Computed values

r²SCAN run on La3Rh3Ga8 (Immm) finished: color coordinate L* = 80, CIE a* = 0.00, CIELAB b* (+ yellow, − blue) = 4, chroma C* = 4